Calculated properties

compound & space group & case & theory & remark & result \\
\hline
rhombohedral Zn$_{2}$SnSiO$_{6}$ & R3, rhombohedral & +3% biaxial strain parallel to (11-20) & PET-MAD-S 1.6 (machine-learned potential) & - & V/N 10.2 A^3/atom \\
trigonal NbRuCN & P3m1, trigonal & - & PBEsol & - & density of electronic states g(E) within roughly 0.2 eV on either side of the Fermi level 0.612 states/eV per atom; ⟨v$_{F}$⟩ 3.109 10⁵ m/s \\
tetragonal SrAl$_{2}$ZrO$_{6}$ (strontium aluminum zirconium oxide) & I-42m, tetragonal & - & HSE06 & - & calculated bandgap 4.34 eV \\
SrPbZr2O6 & P4/mmm & - & PBE & - & V/N 14.6 A^3/atom \\
monoclinic Cu$_{2}$ScAlO$_{4}$ (copper scandium aluminum oxide) & C2/m, monoclinic & - & PBE & - & crystallographic density D$_{x}$ 4.665 g/cc; mean nearest-neighbor separation 1.899 Å; a-axis length 11.54 Å; cell parameter along the b axis 3.064 Å; c-axis length 5.354 Å; interaxial angle β in the conventional cell 98.63 degrees \\
trigonal Bi$_{6}$TeSe$_{5}$ & P3m1, trigonal & -1% biaxial strain parallel to (0001) & PBE+D3(BJ) & - & a-axis length 4.216 Å; c-axis length 23.07 Å; crystallographic density D$_{x}$ 8.310 g/cc; mean nearest-neighbor separation 2.946 Å; minimum first-shell distance around Bi 2.868 Å; first-shell Bi bond distance (max.) 3.407 Å \\
WRu2 & P-3m1 & on the lattice of WMo2 & LDA & - & density of electronic states g(E) within roughly 0.2 eV on either side of the Fermi level 0.950 states/eV per atom; ⟨v$_{F}$⟩ 3.672 10⁵ m/s \\
RbW2O6 & Fd-3m & +1.6% biaxial strain in the (001) plane, other dimensions held & LDA & - & mean in-plane stress (negative in compression) 4.663 GPa \\
rhombohedral BeZnS$_{2}$ (beryllium zinc sulfide) & R3m, rhombohedral & +2% biaxial strain parallel to (0001) & MACE-MPA-0 (machine-learned potential) & - & strain energy per atom 6.910 meV/atom; mean in-plane stress (negative in compression) 3.130 GPa \\
monoclinic HfNbV$_{2}$O$_{8}$ (hafnium niobium vanadium oxide) & C2/m, monoclinic & - & PET-OMat-S (machine-learned potential) & - & V/N 11.6 A^3/atom \\
orthorhombic SiSn & Pmma, orthorhombic & -2.4% biaxial strain parallel to (001) & PBEsol & - & calculated bandgap 0.00 eV \\
hexagonal B$_{4}$N$_{3}$P & P-6m2, hexagonal & - & PBE+D3(BJ) & without LO-TO splitting & highest-frequency Γ mode without LO–TO splitting 1659 cm-1 \\